Computed values

wurtzite GaN in P63mc, Al on Ga's site next to a vacancy of Ga, charge -2, C1 symmetry, local vibrational mode: the 5th highest of 5 found about its light atoms, in a phonon gap by DFT (r2SCAN) (remark: its lab check passed, but had no case like this) -> harmonic wavenumber 391 cm-1
TiAl2 in #65, vacancy-O pair (V_Al–O_i), vacancy on the 2d Al site, axes chosen so that a < b by RPBE (remark: not checked against measurements) -> formation energy relative to that of O's most stable site (extreme Al-rich limit, where a native defect costs no energy) 1.15 eV, formation energy relative to that of O's most stable site (extreme Ti-rich limit, where a native defect costs no energy) 0.45 eV, formation energy relative to that of O's most stable site (chemical potentials midway between their two extremes) 0.80 eV
amorphous Ga-Zn-O with Ga:Zn = 1:2, Ga atom (neighbours O at 1.85, 1.87 and 1.91 Å; H at 1.58 Å; nearest metal Zn at 2.96 Å; 1.58 Å from the defect) at an O vacancy holding two H (charge +2; as one H on metal and a hydroxyl; the missing O was bonded to 1 Ga and 3 Zn; nearest metals Ga at 1.7 Å, Zn at 2.3 Å, Zn at 2.8 Å, Zn at 3.0 Å and Zn at 3.4 Å) by r2SCAN ΔSCF (remark: not checked against measurements; a learned potential made the glass; without the cell's charged background, about 0.2 eV higher per unit of positive charge) -> core-level Ga 2p binding-energy shift (relative to its element's mean in the defect-free film) -0.02 eV
Mo diffusion along the (11-24)[1-100] symmetric tilt grain boundary in hcp Ru by RPBE (remark: the same calculation in r2SCAN missed its lab check) -> activation energy including any defect formation (along [1-100]) 2.83 eV, activation energy including any defect formation (along [22-4-3]) 2.70 eV, activation energy in the easiest direction minus the bulk's -2.20 eV, activation energy in the easiest direction minus the bulk's, plus the segregation energy -2.32 eV